Compound & Space group & Case & Functional & Result \\
\hline
MgIn2GeO6 & R3 & - & r²SCAN & static ε$_{r}$ 11.9 \\
tetragonal RbMnAs & P4/nmm & at 300 K & r2SCAN+rVV10 & median speed of the phonons responsible for heat conduction along the easiest heat-flow direction 1.6 km s⁻¹; median lifetime of heat-carrying phonons along the direction of highest thermal conductivity 14 ps \\
orthorhombic Mn$_{2}$Fe$_{3}$Al$_{3}$ & Immm & - & r²SCAN & maximum phonon frequency 394 cm^-1; mean phonon frequency 233 cm^-1; Debye temp. (from avg. phonon frequency) 447 K; largest phonon band gap 11 cm^-1; vibrational energy at 0 K 43.3 meV atom⁻¹; specific heat at constant volume at 298 K 0.497 J g⁻¹ K⁻¹ \\
triclinic V$_{4}$OF$_{11}$ & P1 & - & r2SCAN+U and HSE06 & static ε$_{r}$ 6.7 \\